First-principles data

Formula & Symmetry & Functional & Voigt–Reuss–Hill shear modulus [GPa] & E$_{Hill}$ [GPa] & Hill-averaged Poisson ratio & Polycrystalline longitudinal elastic wave velocity v$_{l}$ [km s⁻¹] & Transverse elastic wave velocity in the polycrystal [km s⁻¹] & Debye temperature from elastic constants [K] \\
\hline
Nb3V5Pt & Imm2 & PET-OMat-S (machine-learned potential) & 42.31 & 117.9 & 0.394 & 5.248 & 2.198 & 297.8 \\